CuPtNi [P4/nmm]; r2SCAN meta-GGA; intraband plasma frequency 6.24 eV; RMS Fermi velocity 5.81 ×10⁵ m/s; figure of merit ρ_0λ 8.52 ×10⁻¹⁶ Ω m²; lowest plasma frequency ω_p 5.79 eV; ħω_p (max) 6.46 eV; resistivity × MFP along the best axis 7.46 ×10⁻¹⁶ Ω m²
La10Sb3Se7 [C2/m]; r2SCAN+rVV10; intraband plasma frequency 3.91 eV; RMS Fermi velocity 5.93 ×10⁵ m/s; figure of merit ρ_0λ 19.8 ×10⁻¹⁶ Ω m²; lowest plasma frequency ω_p 3.76 eV; ħω_p (max) 4.04 eV; resistivity × MFP along the best axis 18.4 ×10⁻¹⁶ Ω m²
Al4Au3Ca2Si [P-4m2]; r2SCAN meta-GGA; intraband plasma frequency 5.22 eV; RMS Fermi velocity 7.14 ×10⁵ m/s; figure of merit ρ_0λ 13.4 ×10⁻¹⁶ Ω m²; lowest plasma frequency ω_p 3.74 eV; ħω_p (max) 5.82 eV; resistivity × MFP along the best axis 10.9 ×10⁻¹⁶ Ω m²
Au10Pd2Ba [Fmmm]; r2SCAN meta-GGA; intraband plasma frequency 4.31 eV; RMS Fermi velocity 6.75 ×10⁵ m/s; figure of merit ρ_0λ 19.0 ×10⁻¹⁶ Ω m²; lowest plasma frequency ω_p 3.79 eV; ħω_p (max) 4.56 eV; resistivity × MFP along the best axis 17.2 ×10⁻¹⁶ Ω m²
Cr3Ta4 [P6/mmm]; r2SCAN meta-GGA; intraband plasma frequency 3.75 eV; RMS Fermi velocity 3.35 ×10⁵ m/s; figure of merit ρ_0λ 13.4 ×10⁻¹⁶ Ω m²; lowest plasma frequency ω_p 3.69 eV; ħω_p (max) 3.87 eV; resistivity × MFP along the best axis 11.8 ×10⁻¹⁶ Ω m²
Pd8Mn2Si [Immm]; r2SCAN meta-GGA; intraband plasma frequency 3.41 eV; RMS Fermi velocity 4.77 ×10⁵ m/s; figure of merit ρ_0λ 21.7 ×10⁻¹⁶ Ω m²; lowest plasma frequency ω_p 2.72 eV; ħω_p (max) 3.95 eV; resistivity × MFP along the best axis 17.8 ×10⁻¹⁶ Ω m²
ZnY2Se [Cmcm]; r2SCAN meta-GGA; intraband plasma frequency 3.16 eV; RMS Fermi velocity 3.70 ×10⁵ m/s; figure of merit ρ_0λ 20.2 ×10⁻¹⁶ Ω m²; lowest plasma frequency ω_p 2.59 eV; ħω_p (max) 3.48 eV; resistivity × MFP along the best axis 18.0 ×10⁻¹⁶ Ω m²
La4RhAu3 [Pmm2]; r2SCAN meta-GGA; intraband plasma frequency 3.65 eV; RMS Fermi velocity 4.44 ×10⁵ m/s; figure of merit ρ_0λ 17.3 ×10⁻¹⁶ Ω m²; lowest plasma frequency ω_p 2.70 eV; ħω_p (max) 4.12 eV; resistivity × MFP along the best axis 13.6 ×10⁻¹⁶ Ω m²
MgHf4Ru5 [P4/mmm]; r2SCAN meta-GGA; intraband plasma frequency 4.82 eV; RMS Fermi velocity 6.11 ×10⁵ m/s; figure of merit ρ_0λ 13.9 ×10⁻¹⁶ Ω m²; lowest plasma frequency ω_p 4.81 eV; ħω_p (max) 4.83 eV; resistivity × MFP along the best axis 12.7 ×10⁻¹⁶ Ω m²
GaCr2Ti2S8 [Imm2]; r2SCAN meta-GGA; intraband plasma frequency 0.54 eV; RMS Fermi velocity 1.77 ×10⁵ m/s; figure of merit ρ_0λ 451 ×10⁻¹⁶ Ω m²; lowest plasma frequency ω_p 0.52 eV; ħω_p (max) 0.57 eV; resistivity × MFP along the best axis 317 ×10⁻¹⁶ Ω m²
Al5NiMg [P4/mmm]; r2SCAN meta-GGA; intraband plasma frequency 6.33 eV; RMS Fermi velocity 8.95 ×10⁵ m/s; figure of merit ρ_0λ 11.5 ×10⁻¹⁶ Ω m²; lowest plasma frequency ω_p 5.85 eV; ħω_p (max) 6.56 eV; resistivity × MFP along the best axis 10.9 ×10⁻¹⁶ Ω m²
rock-salt VC [Fm-3m]; r2SCAN meta-GGA; intraband plasma frequency 6.31 eV; RMS Fermi velocity 5.02 ×10⁵ m/s; figure of merit ρ_0λ 6.36 ×10⁻¹⁶ Ω m²
AgSr2As [Amm2]; r2SCAN+rVV10; intraband plasma frequency 0.53 eV; RMS Fermi velocity 2.23 ×10⁵ m/s; figure of merit ρ_0λ 428 ×10⁻¹⁶ Ω m²; lowest plasma frequency ω_p 0.40 eV; ħω_p (max) 0.70 eV; resistivity × MFP along the best axis 272 ×10⁻¹⁶ Ω m²
Gd4B3C4 [P2/m]; r2SCAN meta-GGA; intraband plasma frequency 2.64 eV; RMS Fermi velocity 4.92 ×10⁵ m/s; figure of merit ρ_0λ 36.8 ×10⁻¹⁶ Ω m²; lowest plasma frequency ω_p 1.61 eV; ħω_p (max) 3.06 eV; resistivity × MFP along the best axis 28.0 ×10⁻¹⁶ Ω m²
ZnAuCu2Y4 [R-3m]; r2SCAN meta-GGA; intraband plasma frequency 4.22 eV; RMS Fermi velocity 5.16 ×10⁵ m/s; figure of merit ρ_0λ 14.7 ×10⁻¹⁶ Ω m²; lowest plasma frequency ω_p 4.05 eV; ħω_p (max) 4.31 eV; resistivity × MFP along the best axis 14.4 ×10⁻¹⁶ Ω m²
Zr4C2BiSb [P-6m2]; r2SCAN meta-GGA; intraband plasma frequency 4.88 eV; RMS Fermi velocity 5.93 ×10⁵ m/s; figure of merit ρ_0λ 13.0 ×10⁻¹⁶ Ω m²; lowest plasma frequency ω_p 2.98 eV; ħω_p (max) 5.60 eV; resistivity × MFP along the best axis 9.84 ×10⁻¹⁶ Ω m²
Pd3SrSb2 [C2/m]; r2SCAN meta-GGA; intraband plasma frequency 2.92 eV; RMS Fermi velocity 3.91 ×10⁵ m/s; figure of merit ρ_0λ 24.4 ×10⁻¹⁶ Ω m²; lowest plasma frequency ω_p 2.44 eV; ħω_p (max) 3.57 eV; resistivity × MFP along the best axis 17.7 ×10⁻¹⁶ Ω m²
AlTi5Te2 [I4/mcm]; r2SCAN meta-GGA; intraband plasma frequency 2.51 eV; RMS Fermi velocity 2.22 ×10⁵ m/s; figure of merit ρ_0λ 18.9 ×10⁻¹⁶ Ω m²; lowest plasma frequency ω_p 2.16 eV; ħω_p (max) 3.09 eV; resistivity × MFP along the best axis 13.8 ×10⁻¹⁶ Ω m²
IrNi2Sc3 [P-3m1]; r2SCAN meta-GGA; intraband plasma frequency 4.48 eV; RMS Fermi velocity 4.68 ×10⁵ m/s; figure of merit ρ_0λ 12.2 ×10⁻¹⁶ Ω m²; lowest plasma frequency ω_p 4.41 eV; ħω_p (max) 4.51 eV; resistivity × MFP along the best axis 12.0 ×10⁻¹⁶ Ω m²
IrRuLa4 [Cmmm]; r2SCAN meta-GGA; intraband plasma frequency 2.62 eV; RMS Fermi velocity 3.67 ×10⁵ m/s; figure of merit ρ_0λ 27.2 ×10⁻¹⁶ Ω m²; lowest plasma frequency ω_p 2.40 eV; ħω_p (max) 2.91 eV; resistivity × MFP along the best axis 21.9 ×10⁻¹⁶ Ω m²
Al4Pt2Ru [R-3m]; r2SCAN meta-GGA; intraband plasma frequency 4.86 eV; RMS Fermi velocity 7.48 ×10⁵ m/s; figure of merit ρ_0λ 16.1 ×10⁻¹⁶ Ω m²; lowest plasma frequency ω_p 2.97 eV; ħω_p (max) 5.57 eV; resistivity × MFP along the best axis 12.2 ×10⁻¹⁶ Ω m²
AlNi3 [Pmmn]; r2SCAN meta-GGA; intraband plasma frequency 2.99 eV; RMS Fermi velocity 2.02 ×10⁵ m/s; figure of merit ρ_0λ 12.8 ×10⁻¹⁶ Ω m²; lowest plasma frequency ω_p 2.60 eV; ħω_p (max) 3.29 eV; resistivity × MFP along the best axis 11.3 ×10⁻¹⁶ Ω m²
Ga3AuHf2 [Cm]; r2SCAN meta-GGA; intraband plasma frequency 3.56 eV; RMS Fermi velocity 4.64 ×10⁵ m/s; figure of merit ρ_0λ 18.7 ×10⁻¹⁶ Ω m²; lowest plasma frequency ω_p 3.19 eV; ħω_p (max) 4.01 eV; resistivity × MFP along the best axis 15.5 ×10⁻¹⁶ Ω m²
InNiMg4 [C2/c]; r2SCAN meta-GGA; intraband plasma frequency 4.61 eV; RMS Fermi velocity 6.49 ×10⁵ m/s; figure of merit ρ_0λ 16.5 ×10⁻¹⁶ Ω m²; lowest plasma frequency ω_p 4.08 eV; ħω_p (max) 5.09 eV; resistivity × MFP along the best axis 14.1 ×10⁻¹⁶ Ω m²
Sc3Ni2Rh [P4/mmm]; r2SCAN meta-GGA; intraband plasma frequency 5.31 eV; RMS Fermi velocity 5.73 ×10⁵ m/s; figure of merit ρ_0λ 10.4 ×10⁻¹⁶ Ω m²; lowest plasma frequency ω_p 4.80 eV; ħω_p (max) 6.20 eV; resistivity × MFP along the best axis 8.27 ×10⁻¹⁶ Ω m²
Cu2MgCa [R-3m]; r2SCAN meta-GGA; intraband plasma frequency 6.29 eV; RMS Fermi velocity 8.44 ×10⁵ m/s; figure of merit ρ_0λ 11.0 ×10⁻¹⁶ Ω m²; lowest plasma frequency ω_p 4.57 eV; ħω_p (max) 6.99 eV; resistivity × MFP along the best axis 9.08 ×10⁻¹⁶ Ω m²
Ga2Ti2Hf [P4/mbm]; r2SCAN meta-GGA; intraband plasma frequency 2.24 eV; RMS Fermi velocity 2.10 ×10⁵ m/s; figure of merit ρ_0λ 22.1 ×10⁻¹⁶ Ω m²; lowest plasma frequency ω_p 1.76 eV; ħω_p (max) 2.98 eV; resistivity × MFP along the best axis 14.1 ×10⁻¹⁶ Ω m²
Pd3RhSi4 [Pm]; r2SCAN meta-GGA; intraband plasma frequency 4.62 eV; RMS Fermi velocity 7.36 ×10⁵ m/s; figure of merit ρ_0λ 17.5 ×10⁻¹⁶ Ω m²; lowest plasma frequency ω_p 3.38 eV; ħω_p (max) 5.21 eV; resistivity × MFP along the best axis 13.5 ×10⁻¹⁶ Ω m²
Al12Ni6Ca [R-3m]; r2SCAN meta-GGA; intraband plasma frequency 1.66 eV; RMS Fermi velocity 3.56 ×10⁵ m/s; figure of merit ρ_0λ 69.7 ×10⁻¹⁶ Ω m²; lowest plasma frequency ω_p 1.56 eV; ħω_p (max) 1.86 eV; resistivity × MFP along the best axis 52.7 ×10⁻¹⁶ Ω m²
Al2Zn4La3 [C2/m]; r2SCAN meta-GGA; intraband plasma frequency 2.43 eV; RMS Fermi velocity 3.09 ×10⁵ m/s; figure of merit ρ_0λ 28.5 ×10⁻¹⁶ Ω m²; lowest plasma frequency ω_p 2.23 eV; ħω_p (max) 2.70 eV; resistivity × MFP along the best axis 24.8 ×10⁻¹⁶ Ω m²
Au4MgSc2La [R-3m]; r2SCAN meta-GGA; intraband plasma frequency 3.22 eV; RMS Fermi velocity 4.01 ×10⁵ m/s; figure of merit ρ_0λ 20.4 ×10⁻¹⁶ Ω m²; lowest plasma frequency ω_p 3.07 eV; ħω_p (max) 3.49 eV; resistivity × MFP along the best axis 17.9 ×10⁻¹⁶ Ω m²
InNi2Sm2 [Cmmm]; r2SCAN meta-GGA; intraband plasma frequency 4.14 eV; RMS Fermi velocity 4.97 ×10⁵ m/s; figure of merit ρ_0λ 15.1 ×10⁻¹⁶ Ω m²; lowest plasma frequency ω_p 2.72 eV; ħω_p (max) 5.00 eV; resistivity × MFP along the best axis 10.3 ×10⁻¹⁶ Ω m²